DFT results

1. Ba2Pd7ZnP3 [I-4m2]: r2SCAN atomic volume 18.6 Å^3/atom
2. Lu3Pd4(3-2-12) [R-3, #148]: r2SCAN+rVV10 work function Φ 3.77 eV
3. TmOBr [P4/nmm, #129]: HSE06+D3 (remark: 4f levels left out) theoretical electronic band gap 5.50 eV
4. ZrCu2Zn [Fm-3m]: r2SCAN bulk modulus K 137 GPa
5. TiRe3 [P4/mmm, #123]: r2SCAN atomic volume 14.8 Å^3/atom
6. LiYSiO4 [Pnma, #62]: PBEsol, at the ground state's structure estimated energy separation from the Ce³⁺ 5d state to the conduction band minimum 0.45 eV
7. CaTi4N6(130) [Cmcm, #63]: r2SCAN ionization potential 4.27 eV
8. TaFe3Ni12 [P4/mmm]: r2SCAN G 106 GPa, Young modulus 274 GPa
9. Mg4ZnS5 [I-4m2]: HSE06 theoretical electronic band gap 4.15 eV
10. BaCd2O3 [P-3m1]: HSE06 theoretical smallest valence-to-conduction band separation at the same k-point 2.38 eV
11. BaHgO2 [R-3m, #166]: HSE06 theoretical smallest valence-to-conduction band separation at the same k-point 3.99 eV
12. La5AsS4 [C2/m, #12]: r2SCAN+rVV10 atomic volume 26.1 Å^3/atom